DFT results

At the HSE level, interstitial O near the Si(001)/HfO$_2$ interface (0.9 Å into the amorphous HfO2 from interface 2, the lower (001) face of Si against HfO2, bonded to 1 Hf + 1 Si at charge 0, bonded to 1 Hf + 1 Si at charge -2) (remark: one site in one model; one charge is only metastable; the glass itself may hold the carrier; the defect moves or rebonds away from this site; this method missed its lab check; includes rebonding) shows a mass-weighted displacement ΔQ between charge states 0 and -2 of 20.0 amu^½ Å.